Calculated properties

compound	symmetry	system	functional	remark	result
RbCd2AlTe4	I-42m	-	r2SCAN+rVV10	-	mass density 5.12 g/cm^3; ΔE vs. competing phases 103 meV/atom; cohesive energy of the solid 2.80 eV atom⁻¹
LiCu2Si	Fm-3m	-	r2SCAN meta-GGA	-	B0 117 GPa
Na2Ta8C9	R-3m	-	r2SCAN meta-GGA	-	average volume per atom 12.5 Å³ per atom
GaV5F24	P-1	-	r2SCAN+rVV10	-	E_form -3.02 eV atom⁻¹
SrPu2O4	Pnma	neutral Sr-site vacancy	r2SCAN meta-GGA	-	net magnetic moment of the vacancy supercell relative to the pristine supercell 0.35 Bohr magnetons
Hf3Nb2Sb3	P4/mmm	-	r2SCAN meta-GGA	-	average volume per atom 22.0 Å³ per atom
SrLaAlGeO6	P4mm	-	DFT (PBEsol)	-	modulus of rigidity (G) 127 GPa; modulus of elasticity 311 GPa
thallium(I) tungstate (Tl2WO4)	C2	-	DD-r2SCANH with spin-orbit coupling	-	computed Eg 4.99 eV
Ta2Au2Al2C	P-3m1	(0001) facet	r2SCAN meta-GGA	-	r2SCAN energy change on adsorption of H2O without dissociation -0.23 eV
neodymium oxytungstate (Nd2WO6)	I41/acd	-	HSE06 hybrid DFT	4f levels left out	computed lowest direct bandgap 4.58 eV; computed band gap including spin-orbit coupling 4.41 eV
Ti2AgN	P-3m1	-	r2SCAN meta-GGA	the magnetic order is undecided	total magnetic moment per atom 0.04 μ_B/atom
LuZr2NiPt2Sn2Bi	C2221	(301) surface, no spin	r2SCAN meta-GGA	-	γ_surf 1.67 J m-2
MgHfPtZn	F-43m	(110) facet	r2SCAN meta-GGA	-	γ_surf 1.45 J m-2
LaCuO3	Pm-3m	-	r2SCAN+U	-	E_form -2.25 eV atom⁻¹
WB2O6	Pmn21	-	r2SCAN meta-GGA	-	average volume per atom 12.2 Å³ per atom
K2Nb3Se6	P63/mcm	-	DFT (PBEsol)	-	average volume per atom 23.7 Å³ per atom
scandium(III) telluride (Sc2Te3)	R-3m	-	r2SCANh	-	total magnetic moment per atom 0.00 μ_B/atom
Gd5Lu3O12	R-3	-	HSE06 hybrid DFT	-	computed Eg 5.19 eV
Cs6Tl2YTe4F23	P2/m	-	HSE06 hybrid DFT	-	computed Eg 3.14 eV
PdSn	P63/mmc	-	r2SCAN meta-GGA	-	E_form -0.49 eV atom⁻¹
Ni5Al4Ge2	P-3m1	-	r2SCAN meta-GGA	-	total magnetic moment per atom 0.00 μ_B/atom
InSbO3	R-3	-	vdW-DF3-opt2	-	mass density 5.62 g/cm^3; ΔE vs. competing phases 63 meV/atom
ScHfGe	P4/nmm	-	r2SCAN meta-GGA	-	modulus of rigidity (G) 54 GPa; modulus of elasticity 138 GPa
W2MnB4	Immm	-	r2SCAN meta-GGA	-	mass density 11.65 g/cm^3; ΔE vs. competing phases 106 meV/atom; cohesive energy of the solid 6.57 eV atom⁻¹; DOS at the Fermi level 0.32 per eV per atom